Formula	System	Theory	Remark	Average ΔE of reaction per molecule [eV]	ΔEr of re-attaching the weakest-held molecule [eV]
non-crystalline HfO2 with 6.7 surface OH groups per square nanometer	full inhibitor layer of ethanol (bound by EtOH + OH* → C2H5O* + H2O), surface cell area 1.19 nm², 5.9 molecules nm⁻²	r2SCAN+rVV10	this method missed its lab check on layers' densities and losses; one patch of a glass that a learned potential made	-0.12	0.05
bare Cu(111)	full inhibitor layer of FC6H4NH2 (bound by FC6H4NH2 → C6H5NF* + ½ H2), 1.48 nm² cell, 5.4 molecules per nm²	optB88-vdW//r2SCAN+rVV10	r2SCAN+rVV10 missed its lab check on layers' densities and losses; the full layer is unfavourable at 200 °C and 100 Pa	-0.27	-0.08
bare Ru(0001) slab	full inhibitor layer of pentanenitrile (bound by BuCN → C5H8N* + ½ H2), surface cell area 1.57 nm², 2.5 molecules nm⁻²	r2SCAN+rVV10	this method missed its lab check on layers' densities and losses	-1.50	-1.17
amorphous SiO2 with 4.1 OH per nm²	full inhibitor layer of trichloro(propyl)silane (bound by Si(nPr)Cl3 + H* → SiC3H7Cl2* + HCl), 1.45 nm² cell, 2.8 molecules per nm²	rev-vdW-DF2//r2SCAN+rVV10	r2SCAN+rVV10 missed its lab check on layers' densities and losses; one patch of a glass that a learned potential made; the slab has a lower form; this layer may not form	-0.41	-0.34
amorphous Si3N4 with surface densities of 4.3 NH2 and 4.3 NH per nm²	full inhibitor layer of hexafluoroacetylacetone (enol) (bound by Hhfac + NH2* → C5HO2F6* + NH3), surface cell area 1.16 nm², 1.7 molecules nm⁻²	ωB97M-V//r2SCAN+rVV10	r2SCAN+rVV10 missed its lab check on layers' densities and losses; one patch of a glass that a learned potential made; the slab has a lower form	-0.83	-0.86
clean TiN(100) surface	full inhibitor layer of isopropanol (bound by iPrOH → C3H7O* + ½ H2), surface cell area 1.78 nm², 5.0 molecules nm⁻²	RPBE//r2SCAN+rVV10	r2SCAN+rVV10 missed its lab check on layers' densities and losses; its electronic state is in doubt	-0.19	0.56
bare Mo(110)	full inhibitor layer of butanal (bound by butanal → C4H7O* + ½ H2), 1.54 nm² cell, 5.9 molecules per nm²	rev-vdW-DF2//r2SCAN+rVV10	r2SCAN+rVV10 missed its lab check on layers' densities and losses	-1.44	-0.43
bare W(110) slab	full inhibitor layer of thiophene (bound by thiophene → C4H4S*), surface cell area 1.48 nm², 2.7 molecules nm⁻²	r2SCAN+rVV10	this method missed its lab check on layers' densities and losses	-4.30	-3.44
non-crystalline Al2O3 with 7.2 surface OH groups per square nanometer	full inhibitor layer of butylphosphonic acid (bound by BuPO3H2 + OH* → PC4H10O3* + H2O), surface cell area 1.11 nm², 5.4 molecules nm⁻²	rev-vdW-DF2//r2SCAN+rVV10	r2SCAN+rVV10 missed its lab check on layers' densities and losses; one patch of a glass that a learned potential made; the slab has a lower form	-1.05	-0.95